Task: estimate the r2SCAN ΔSCF on r2SCAN+rVV10 geometries result for a C atom (in a molecule with no bond to the surface; bonded to 2 C and N) of intact adsorbed aniline on amorphous SiO2 with 4.1 OH per nm² (coverage 0.69 per nm²) (remark: its lab check passed, but had no case like this; one small patch, and a learned potential made the glass; the surface is metastable, as it has a lower form).
Answer: C 1s core-electron binding energy (CEBE) from the adsorbate-free substrate's vacuum level on a scale anchored to one measured line 291.22 eV